DFT results

Task: estimate the r2SCAN result for orthorhombic ScZnAl (Imma).
Answer: rigidity modulus 65 GPa and E 159 GPa

Task: estimate the PBE result for Ti5SnS4 (R-3m).
Answer: bulk modulus B_0 124 GPa

Q: What does r2SCAN give for LiBePO4 (I-4)?
A: The ρ is 2.70 g cm⁻³, the energy above the convex hull of competing phases is 12 meV per atom and the atomisation energy per atom is 5.56 eV atom⁻¹.

Task: estimate the HSE06 result for monoclinic CoInCm2O6 (P21/c).
Answer: calculated E_g 3.61 eV

Task: estimate the r²SCAN+D4 result for P4S3 (Pnma).
Answer: ρ 2.12 g cm⁻³ and energy above the convex hull of competing phases 5 meV per atom
Measurements on P4S3 (phase not stated) find a density of 2.03 g/cm³ (290 K, orthorhombic).

Task: estimate the HSE06 result for monoclinic Si4As2S11 (Cm).
Answer: calculated min. direct gap 3.39 eV

Task: estimate the HSEsol result for tetragonal MgGa2Te4 (I-4).
Answer: V/N 31.5 Å³ per atom

Task: estimate the PBEsol result for tetragonal LaRhAsO (P4/nmm).
Answer: net magnetization 0.00 μB per atom

Task: estimate the r2SCAN result for cubic ordered K0.25Na0.75MgF3 (Im-3).
Answer: net magnetization 0.00 μB per atom

Task: estimate the r2SCAN result for Pt2Ge3Ir2S5 (P1).
Answer: ρ 9.67 g cm⁻³, energy above the convex hull of competing phases 51 meV per atom and atomisation energy per atom 4.89 eV atom⁻¹

Q: What does the Bethe-Salpeter equation (on r²SCAN's bands, from G0W0's gap) give for trigonal MgSiF6 (magnesium silicofluoride) (P312) (gap: G0W0)?
A: The calculated energy of the lowest optically active exciton (with E_g from G0W0) is 11.88 eV.

Task: estimate the r2SCAN result for orthorhombic RbBaSrCd6 (Imm2).
Answer: V/N 31.4 Å³ per atom